Calculated properties

LiBaBi (P63/mmc) was studied in PBEsol+D3(BJ), where its direction-averaged hole mass m_h (harmonic mean) equals 0.139 mₑ.
Within HISS, the (010) surface of LuB₂C (Pbam, orthorhombic) (13.5-Å-thick slab) is found to have a density of electronic states g(E) within roughly 0.2 eV on either side of the Fermi level of 0.142 states/eV per atom.
Within HSE12s, Hf₃S₂Se₂Te₂ (C2, monoclinic) is found to have a calculated VBM–CBM gap of 0.8 eV.
The (001) surface of Ti₆CN₂ (P4₂/mnm, tetragonal) (9.1-Å-thick slab) was studied in mBEEF, where its E_vac − E_F equals 3.0 eV.
A neutral vacancy on the Ba sublattice in Ba₂Rh (P-3m1, trigonal) (supercell of 27 atoms) was studied in r2SCAN meta-GGA, where its average outward displacement of the defect's nearest neighbors equals -1.142 Å and its greatest distance moved by any host atom equals 1.150 Å.
Cu at the Mg position in magnesium aluminate spinel (doped with 25% copper) was studied in HSE06+SOC (remark: doubtful: the cells may differ in a second way, such as a distortion that only some of them made, so their differences needn't come from the stated change), where its calculated largest E_g near the Fermi energy equals 3.188 eV and its calculated E_gap (HOMO-LUMO) equals 3.188 eV.
A two-dimensional crystal of SbSeCl (P2₁/m, monoclinic) (1L) was studied in PBEsol+D3(BJ), where its calculated VBM–CBM gap equals 1.1 eV.
Within PET-OMat-S+D3(BJ) (machine-learned potential), Li at the Mg position in MgCdZn₄O₆ (Pm, monoclinic) (1 of 4 replaced) is found to have a substitutional energy of 2.4 eV.
Ag at the Pd position (next to 8 Pd and 4 Ti) in ScTiPd₆ (P4/mmm, tetragonal) (1 of 24 replaced) was studied in BEEF-vdW (remark: doubtful), where its density of electronic states g(E) within roughly 0.4 eV on either side of the Fermi level equals 0.390 states/eV per atom.
A (110) film of GdAl (about 8 Å thick, with Mg for the outermost Al) was studied in DFT (PBEsol), where its average distance from each atom to its closest neighbor equals 3.066 Å, its distance between the outermost atomic planes equals 5.771 Å and its separation between a replacement atom and the closest atom in the rest of the thin film equals 3.139 Å.
Within DD-RSH-CAM, N at the O position (next to 3 Mg and 1 Zn) in MgZnO₂ (Pmc2₁, orthorhombic) (1 of 16 replaced) is found to have a calculated E_gap (HOMO-LUMO) of 4.074 eV, a net spin magnetisation per cell of 1 μ_B and a largest on-site spin moment of 0.566 μ_B.
Within DFT-LDA, the (001) surface of ScSe₂ (C2/m, monoclinic) (10.4-Å-thick slab) is found to have an E_vac − E_CBM of 4.6 eV.
Within HISS, the (0001) surface of Cs2ThI6 (P-3m1) (13.7 Å film) is found to have a calculated VBM–CBM gap of 4.5 eV.
Within HISS, the (100) surface of Mg₃Hg₂Se₅ (I-4m2, tetragonal) (4.3-Å-thick slab) is found to have a calculated VBM–CBM gap of 2.7 eV.
Within DFT-LDA, H at the O position (2-fold site) in palmierite-type Ba₃Nb₂O₈ (1 of 16 replaced) is found to have a net spin magnetisation per cell of 1 μ_B and a largest on-site spin moment of 0.386 μ_B.
Within r2SCAN meta-GGA, BaNi₃P₂ (C2/m, monoclinic) is found to have a minimum nearest-neighbour distance of 2.175 Å.